Calculated properties

We ran r²SCAN on cubic Bi2Rh3S2 (I213, No. 199) and found that its density is 9.33 g/cm³.

When orthorhombic AuBi3O7 (C2221, No. 20) is calculated with r²SCAN, the density is 9.73 g/cm³.

We ran r2SCAN+rVV10 on monoclinic C7H4BClF3KO (P21/c, No. 14) and found that its density is 1.88 g/cm³.

When rhombohedral B2MgO6Sr2 (R-3m, No. 166) is calculated with r²SCAN, the density is 4.25 g/cm³.

We ran r²SCAN on Y2Cu3Ga (Fmmm) and found that its density is 6.41 g/cm³.

We ran r²SCAN on NaOCN (R3m) (remark: elastically unstable) and found that its density is 1.94 g/cm³. Experimentally, it has a density of 1.937 g/cm³ (F5_1 type).

When CaCuGaGe2 (I-4m2) is calculated with r²SCAN, the density is 5.65 g/cm³.

We ran r²SCAN on tetragonal AlLaSn (I41md, No. 109) and found that its density is 5.83 g/cm³.